Simulation summary

Task: estimate the PBEsol at r2SCAN's lattice result for C on N's site next to O on N's site in BN (F-43m) (charge 0, Cs symmetry).
Answer: average C–B bond length over 4 bonds to the defect C 1.551 angstrom and average O–B bond length over 3 bonds to the defect O 1.616 angstrom